Within r²SCAN+rVV10, KScBrCl2 in Cmcm is found to have a total magnetic moment per atom of 0.00 μB/atom.